Simulation summary

## S4Se6Sn3Ti2 (P3m1, No. 156)
r2SCAN+D3(BJ) results
volume: 23.4 Å³/atom

## CaIn2Mg2N4 (Cm, No. 8)
PET-MAD-S 1.6 (machine-learned potential) results
shear modulus (Hill average): 49.66 GPa
Young's modulus (Hill average): 128.1 GPa
Poisson's ratio (Hill average): 0.290
longitudinal speed of sound in a polycrystal: 5.927 km/s
transverse speed of sound in a polycrystal: 3.223 km/s
elastic Debye temperature: 439.5 K

## ZrAgSn (P63mc)
DFT (PBEsol) results
resistivity times mean free path, ρλ (in the basal plane): 62.52 10⁻¹⁶ Ω m²
resistivity times mean free path, ρλ (along c): 12.62 10⁻¹⁶ Ω m²
Poisson's ratio (Hill average): 0.292
longitudinal speed of sound in a polycrystal: 4.582 km/s
transverse speed of sound in a polycrystal: 2.484 km/s
elastic Debye temperature: 303.5 K

## ordered MgZn0.5Cd0.5SnO4 (Imm2, No. 44)
DFT (PBEsol) results
bulk modulus: 139 GPa

## PbSn (P4/mmm, No. 123)
DFT (PBEsol) results
remark: doubtful
energy of mixing from Pb and Sn in the Fm-3m structure: 13.28 meV/atom

## BrIPb (R-3m, No. 166), biaxial ε_∥ = +1%, (0001) plane
HSE06+D3 results
calculated smallest direct gap: 3.027 eV
energy relative to the unstrained cell: 0.630 meV/atom
mean in-plane stress, positive in tension: 0.276 GPa

## chalcopyrite GeSb2Zn (I-42d, No. 122), (001)-plane biaxial strain: +3%, cell clamped out of plane
DFT (r2SCAN) results
mean distance to the nearest neighbour: 2.694 Å
shortest distance from Ge to its first shell of neighbours: 2.704 Å
longest distance from Ge to its first shell of neighbours: 2.704 Å

## Se2Ti (Pbcn, No. 60), biaxial ε_∥ = -2.4%, (001) plane
DFT (r2SCAN) results
longest distance from Ti to its first shell of neighbours: 2.647 Å
strain normal to the (001) plane: 1.358 %

## Ag3NbSe2Te2 (Cmm2, No. 35)
DFT (r2SCAN) results
formation energy: -0.41 eV/atom

## MgTa2Zr (P4mm)
DFT (r2SCAN) results
remark: doubtful
mean Fermi velocity: 2.671 10⁵ m/s
Drude plasma energy (along c): 2.757 eV

## HfMoSi (Ima2, No. 46)
DFT (PBEsol) results
density of states within about 0.2 eV of the Fermi level: 0.559 states/eV per atom
shear modulus (Hill average): 109.4 GPa
Young's modulus (Hill average): 276.3 GPa
Drude plasma energy (mean over directions): 2.293 eV
resistivity times mean free path, ρλ (mean over directions): 29.32 10⁻¹⁶ Ω m²
Poisson's ratio (Hill average): 0.263

## AuCaO2 (C2/m, No. 12), lattice fixed to that of SrAuO2
DFT (r2SCAN) results
remark: without LO-TO splitting
highest zone-center phonon frequency: 550 cm-1